Simulation summary

FePd4 (No. 12)
functional: r2SCAN meta-GGA
largest atomic moment: 3.44 μB
magnetisation: 0.73 T
size of the spin polarisation at Fermi level: 66 %
lead of parallel spins over the best other order: 15 meV per magnetic atom

LiMg5Nb5O17(SO4) (No. 1)
functional: r2SCANh
formation energy: -2.8 eV/atom

BaLaPd4Si4 (P4/mmm), (001) surface
functional: r2SCAN meta-GGA
surface energy: 0.9 J/m2

NaPb2NdTi4O12 (No. 6)
functional: HSE06 hybrid DFT
remark: 4f levels left out
computed band gap with spin-orbit coupling: 3.34 eV